r²SCAN+rVV10 gives a freestanding (110)-oriented rutile TiO2 (P42/mnm) film 6 cation layers thick (2×1 cell, bare, doped with 2 Dy for Ti and 1 O vacancy per 38 Å² cell, dopants in the outermost cation layer) (remark: this method missed its lab check; includes a lasting rearrangement of the host) a segregation energy from the film's middle (negative if favorable) of -0.502 eV per Dy.